| compound | symmetry | case | method | remark | result |
|---|---|---|---|---|---|
| the gas-phase dissociative electron attachment e⁻ + SnH2Ph → SnH2⁻ + Ph | - | - | CCSD(T)//ωB97X-D3(BJ) | not checked against measurements | thermochemical threshold E_th(0 K) 1.02 eV |
| dehydrated amorphous SiO₂ with strained, exposed Si sites and 1.4 free OH/nm² | - | C atom (in CO2; bonded to 2 O, and to O of the surface) of reacted CO2 (inserted into a surface Si-O bond), surface coverage 0.69 nm⁻² | r²SCAN ΔSCF on r²SCAN+rVV10 geometries | not checked against measurements; one small patch, and a learned potential made the glass; the surface is metastable, as it has a lower form; other products may be lower | C 1s XPS shift due to initial-state effects, relative to C with 2 bonded O neighbors in CO₂ vapor 0.76 eV |
| AlN(101̄0) with 1 ML of NH₂ on Al and 1 ML of H on N (1 ML = one per top-layer atom of that element) | - | C atom (in C2H5Al; bonded to 2 H, C and Al) of the adsorbed product of the step N-H* + N-AlEt2* → (N)2AlEt* + C2H6 (earlier: AlEt3 monomer binds at N-H and loses Et as C2H6), surface coverage 1.08 nm⁻² | r²SCAN on r²SCAN+rVV10 geometries | the product may have lower forms | net Bader charge of the carbon atom in the ground state -0.63 e; Bader charge on C in the core-hole state, including the charge of the hole -1.30 e; adsorbate Bader electron gain in the core-hole state (overstates charge transfer) 0.15 |
| non-crystalline In₂O₃ | - | O atom (bonded to 4 In; 3.11 Å from the defect) at an O vacancy (charge +2; the missing O was bonded to 3 In; nearest metals In at 2.1 Å, In at 2.1 Å, In at 2.3 Å, In at 3.5 Å and In at 3.6 Å) | HSE06 on r²SCAN geometries | such values missed their lab check; a learned potential made the glass; includes a lasting rearrangement of the glass; the sign means little, as η is near 1 | C_Q(¹⁷O) 1.94 MHz |
| Zn(SiH₃) + H⁻ channel of DEA to gaseous ZnH(SiH₃) | - | - | r²SCAN-D4//ωB97X-D3(BJ) | not checked against measurements | thermochemical threshold E_th(0 K) 2.48 eV |
| cubic NiAl | Pm3̄m, No. 221 | self-supporting film (orientation (110), thickness 0.61 nm), 3 layers of atoms, upper face decorated with ordered oxygen adatoms at an areal density of 8.6 nm⁻² | RPBE on rescaled r²SCAN geometries | not checked against measurements | oxygen adsorption energy ΔE_ads per adatom (referenced to ½ O₂, negative if favorable, without zero-point correction) -3.20 eV |
| Si₀.₅Ge₀.₅(100)(2×1) with one F per dimer atom | - | etch step (*Ge)SiF3 + HF(g) → *GeH + SiF4(g) (HF breaking the last Si-Ge back bond; once the site has reacted with 2 F2), four-coordinate silicon site, initial bond distances 1.56, 1.59 and 1.59 Å to fluorine and 2.36 Å to germanium, 1.22 nm² cell | rev-vdW-DF2//r²SCAN+rVV10 | r2SCAN+rVV10 missed its lab check on barriers; a higher saddle may lie on the way; one random arrangement of the alloy; other bonds change too; the saddle covers only a later part of the step; the saddle covers only part of the step | E_a,rev (from the adsorbed products) 1.74 eV |
| cubic CoSi₂ | Fm3̄m, No. 225 | Ti_Si defect | RPBE | not checked against measurements | formation energy above that of the most favorable Ti site, at the Co-rich extreme where the formation energy of a native defect falls to zero 0.54 eV; formation energy above that of the most favorable Ti site, at the Si-rich extreme where the formation energy of a native defect falls to zero 1.00 eV; defect formation energy relative to the lowest-energy Ti site, with chemical potentials halfway between their extremes 0.77 eV |
| gas-phase reaction FeCpI(CO)2 → FeCpI(CO) + CO | - | - | r²SCAN-D4//PBE0-D3(BJ) | this method missed its lab check; a ground state's spin is unsure | bond dissociation enthalpy at 298 K 161.9 kJ mol⁻¹ |
| clean α-Al₂O₃(0001) surface | - | ordered monolayer of the phosphonic acid C12H11O3P (R-PO(OH)2 → RPO3H* + H*, R = biphenyl-4-yl, H* on a surface anion), molecular coverage 2.56 nm⁻², 1 per periodic cell | optB88-vdW on rev-vdW-DF2 geometries | not checked against measurements; protons moved, so the layer isn't quite the equation's product; includes a rearrangement of the surface | per-molecule reaction energy ΔE_r (from the uncoated surface and gaseous reactant, ΔE_r < 0 favorable) -5.05 eV |
| single gas-phase pair of neutral La atoms | - | zero of energy at infinitely separated atoms, lowest electronic state obtained | scalar-relativistic MP2 | not checked against measurements | interatomic potential at 2.6 Å -2.667 eV |
| I(ads) on Ru(0001) predosed with O to 11.8 atoms per nm² | - | 1.02 nm² of surface per periodic cell | r²SCAN+rVV10//rev-vdW-DF2 | the same calculation in rev-vdW-DF2 missed its lab check on clean surfaces | adsorption energy, with more negative values meaning stronger binding -2.55 eV; E_ads − E_ads(clean surface), positive if weaker 1.35 eV |
| reaction Ti(N(CH3)2)2Cl2* → Ti(N(CH3)2)2Cl* + Cl* on Al-terminated γ-TiAl(110) | - | - | r²SCAN+rVV10//rev-vdW-DF2 | the same calculation in rev-vdW-DF2 missed its lab check; the slab's lower magnetic state isn't used | barrier height from the adsorbed reactant to the transition state 0.64 eV; transition-state energy relative to the gas-phase reactant -1.87 eV |
| aqueous oxidation of the Si-Si bond of Si(SiH3)2(OH)-SiH3 (a cluster model of silicon) by H2O2 with H3O⁺ | - | 1 mol dm⁻³ preassociated etchant, 3 further water molecules treated explicitly, oxidation in one elementary step | ωB97M-V/C-PCM//B3LYP-D4 | this method missed its lab check | Gibbs free energy of activation ΔG‡ at 25 °C for the greatest climb from the reactants or any previously reached minimum 112.1 kJ mol⁻¹; log10(k_Eyring/s⁻¹) per bond at 25 °C with 1 mol/L pre-associated etchant -6.8 |
| O atom loss from gaseous RhO₃ to form RhO₂ | - | - | CCSD(T)//ωB97X-D3(BJ) | not checked against measurements | bond dissociation energy D_0 2.76 eV |
| the reaction Al(CH3CH(CH2)CH3)2(Cp)* → Al(CH3CH(CH2)CH3)(Cp)* + CH3CH(CH2)CH3* on Al/Sc-terminated Al3Sc(111) | - | - | r²SCAN+rVV10//rev-vdW-DF2 | the same calculation in rev-vdW-DF2 missed its lab check | barrier height from the adsorbed reactant to the transition state 0.60 eV; transition-state energy relative to the gas-phase reactant -0.99 eV |